Simulation summary

r2SCAN run on La3AsP (space group C2/m) finished: mean bond length at the P site for 6-fold coordination = 2.986 Å, mean bond length at the As site for 6-fold coordination = 3.028 Å
HSE06 run on SrCo3AlGa (space group P63/mmc) (remark: doubtful) finished: Hill-averaged shear modulus G_H = 44.06 GPa, Hill-averaged Young's modulus = 109.9 GPa, highest phonon frequency at q = 0 for the cell used in the calculation = 340.8 cm-1, ΔH_mix relative to SrCo3Ga2 (P6/mmm) and SrCo3Al2 (P6/mmm) = 2.761 meV per atom, Poisson's ratio (Voigt–Reuss–Hill average) = 0.247, longitudinal wave velocity of the polycrystalline aggregate = 4.833 km/s